{"formula": "VZn3", "sg": "Pm-3m", "xc": "r2SCAN", "density of states within about 0.2 eV of the Fermi level [states/eV per atom]": 0.464, "mean Fermi velocity [10⁵ m/s]": 3.867, "Drude plasma energy (mean over directions) [eV]": 4.029, "resistivity times mean free path, ρλ (mean over directions) [10⁻¹⁶ Ω m²]": 14.15}
{"formula": "Ba2 O5 Rb1 Ta1", "sg": "#71", "xc": "HSE06", "lowest optical phonon at the zone centre (negative if imaginary) [cm⁻¹]": 52.12}
{"formula": "Br1 Cl1 H2 K4", "sg": "#10", "xc": "LDA", "theoretical smallest direct gap [eV]": 3.286}
{"formula": "Hf2 S3 Se3 Zr1", "sg": "#156", "xc": "MACE-MPA-0+D3(BJ) (machine-learned potential)", "remark": "without LO-TO splitting", "highest zone-center phonon frequency [cm-1]": 317}